Nb5C2N3 (Immm), +1.2% biaxial strain in the (001) plane | PBE | mean density of states in a window of roughly ±0.2 eV centred on E$_{F}$: 0.429 states/eV per atom | E$_{strain}$: 4.960 meV per atom | direction-averaged in-plane stress σ$_{ip}$ (positive for tension): 6.156 GPa
hafnium titanate (HfTiO$_{4}$) (I4$_{1}$/amd) | PBEsol (remark: without LO-TO splitting) | highest phonon wavenumber at q = 0 (without LO–TO splitting): 915 cm⁻¹
PdNi$_{3}$GeSi$_{3}$ (Pm) | PBE (remark: doubtful: it includes the strain energy of another functional's geometry) | heat of formation: -0.43 eV per atom
Al$_{4}$Te (P4$_{2}$/nmc) | PBEsol | density: 3.774 g/cm3 | mean nearest-neighbor separation: 2.650 Å | cell parameter a: 6.085 Å | c: 5.597 Å | mean distance between the aluminum site and the 7 closest atoms: 2.990 Å
Al$_{3}$NO$_{3}$ (R$\bar{3}$m), uniaxial strain ∥ [0001]: +1% | PBEsol | volume per atom: 9.2 Å3/atom
Cu2InGaO4 (P-3m1) | PBE+U | lowest optical phonon frequency at Γ (imaginary shown as negative): 39.60 cm⁻¹
TaIrS$_{4}$ (Pmn2$_{1}$), (001) plane strained biaxially by -0.8% | PBE+D3(BJ) | volume per atom: 18.4 Å3/atom
Ru2Ge (P63/mmc), at 4.5 GPa | r2SCAN | cell parameter a: 4.279 Å | c: 5.210 Å | density: 11.04 g/cm3 | mean nearest-neighbor separation: 2.516 Å | mean first-shell distance at the Ru site: 2.724 Å
ZrTaC$_{2}$ (P4/mmm), applied [001]–[110] shear of +6.75% | r2SCAN (remark: without LO-TO splitting) | highest phonon wavenumber at q = 0 (without LO–TO splitting): 632 cm⁻¹
MnFe$_{2}$Si (R$\bar{3}$m) | PBE (remark: doubtful) | calculated energy band gap: 0.00 eV
W2SnMoSe4Te4 (Cm), +1% biaxial strain in the (100) plane | rev-vdW-DF2 | mean density of states in a window of roughly ±0.4 eV centred on E$_{F}$: 0.246 states/eV per atom | E$_{strain}$: 1.940 meV per atom | direction-averaged in-plane stress σ$_{ip}$ (positive for tension): 1.290 GPa
HfAu3 (R-3m) | r2SCAN | heat of formation: -0.35 eV per atom